First-principles data

crystal, space group, case, functional, remark, result
BaMg4In8, C2/m, "neutral Mg interstitial, 26-atom cell", HSE, doubtful, average DOS within approximately ±0.4 eV of the Fermi level 0.338 states/eV per atom
Sn2Ni4CaSr, No. 187, "Zn_Sn defect, x_Zn = 25%", HSE, -, average DOS within approximately ±0.4 eV of the Fermi level 0.443 states/eV per atom
Rh5Ge7, I4mm, "neutral Ge-on-Rh antisite (5-fold site), 36-atom cell", optB88-vdW, -, average DOS within approximately ±0.4 eV of the Fermi level 0.364 states/eV per atom
BiNiTe, No. 156, "Sb_Bi defect, sublattice concentration 1/9", rev-vdW-DF2, -, average DOS within approximately ±0.4 eV of the Fermi level 0.522 states/eV per atom
LaPdTl, P31m, "Ge substituting for Tl, 1 in 9", optPBE-vdW, -, average DOS within approximately ±0.4 eV of the Fermi level 0.626 states/eV per atom
LaPt4Ag, F-43m, "Au substituting for Ag, 1 in 4", r2SCAN+D3(BJ)-ATM+SOC, -, average DOS within approximately ±0.4 eV of the Fermi level 0.551 states/eV per atom
Ga5Ni, No. 140, -, vdW-DF3-opt2, doubtful, average DOS within approximately ±0.4 eV of the Fermi level 0.275 states/eV per atom
L12 Pt3Zn, -, -, r²SCAN, -, average DOS within approximately ±0.4 eV of the Fermi level 0.741 states/eV per atom; elastic stiffness c11 301.7 GPa; elastic stiffness c12 202.8 GPa; elastic stiffness c44 102.6 GPa